## ordered Hf0.5Zr0.5O2 [Pc], W_Hf–V_O pair, an ordered alloy
PBE0 results
remark: some electrons of W_Hf–v_O(-3) may be the host's own; some electrons of W_Hf–v_O(-4) may be the host's own
(3-/4-) thermodynamic transition level above the valence band edge: 5.56 eV

## bixbyite Y2O3, F_O–Ge_Y pair
hybrid DFT (HSE06) results
(2+/0) thermodynamic transition level above the valence band edge: 3.28 eV
(2+/0) thermodynamic transition level below the conduction band edge: 2.38 eV
(0/1-) thermodynamic transition level above the valence band edge: 4.71 eV
(0/1-) thermodynamic transition level below the conduction band edge: 0.94 eV
(1-/2-) thermodynamic transition level above the valence band edge: 5.01 eV
(1-/2-) thermodynamic transition level below the conduction band edge: 0.65 eV

## CuAu-ordered InGaP2 [P-4m2], P on Ga's site
hybrid DFT (HSE06) results
(2+/1+) thermodynamic transition level above the valence band edge: 0.97 eV
(2+/1+) thermodynamic transition level below the conduction band edge: 0.79 eV
(1+/0) thermodynamic transition level above the valence band edge: 1.11 eV
(1+/0) thermodynamic transition level below the conduction band edge: 0.65 eV

## Ti2Ir2BiAs [Pm], Si on As's site, site 1a at 0.99 0 0.51
hybrid DFT (HSE06) results
(0/1-) thermodynamic transition level above the valence band edge: 0.01 eV
(0/1-) thermodynamic transition level below the conduction band edge: 1.23 eV

## Ca4As3 [Pbam], Se_As center, site 8i at 0.16 0.18 0.23
hybrid DFT (HSE06) results
remark: further charges may be stable
(1+/0) thermodynamic transition level above the valence band edge: 1.03 eV
(1+/0) thermodynamic transition level below the conduction band edge: 0.09 eV

## K2GeAs2 [Ibam], As_Ge center
r2SCAN+rVV10 with HSE06 band edges results
(1+/0) thermodynamic transition level above the valence band edge: 0.60 eV
(1+/0) thermodynamic transition level below the conduction band edge: 0.98 eV
(0/1-) thermodynamic transition level above the valence band edge: 1.11 eV
(0/1-) thermodynamic transition level below the conduction band edge: 0.46 eV

## wurtzite AlN [P63mc], interstitial Co
hybrid DFT (HSE06) results
(3+/2+) thermodynamic transition level above the valence band edge: 0.10 eV
(3+/2+) thermodynamic transition level below the conduction band edge: 5.50 eV
(2+/1+) thermodynamic transition level above the valence band edge: 1.41 eV
(2+/1+) thermodynamic transition level below the conduction band edge: 4.19 eV
(1+/0) thermodynamic transition level above the valence band edge: 4.37 eV
(1+/0) thermodynamic transition level below the conduction band edge: 1.23 eV

## YAgSe2 [P212121], Mg_Y center
hybrid DFT (HSE06) results
(0/1-) thermodynamic transition level above the valence band edge: 0.03 eV
(0/1-) thermodynamic transition level below the conduction band edge: 2.03 eV